Simulation summary

[rev-vdW-DF2] AlH(CH3)2 on the Al/Rh-terminated (110) surface of RhAl at an initial F coverage of 11.9 atoms nm⁻², 1.01 nm² surface supercell (remark: the surface itself rearranges; an adsorbed state may be short-lived; it may split as it lands; the layer has a lower arrangement that the search missed; may include a further rebuilding of the surface): nearest-neighbour Al_ads–Rh_surf distance = 2.81 Å, minimum Al-Al bond length between adsorbate and surface = 2.94 Å, nearest-neighbour C_ads–Rh_surf distance = 2.27 Å, nearest-neighbour H_ads–Rh_surf distance = 1.63 Å, longest aluminum-carbon bond length in the adsorbate = 2.19 Å, length of the Al–H bond in the adsorbed state = 1.98 Å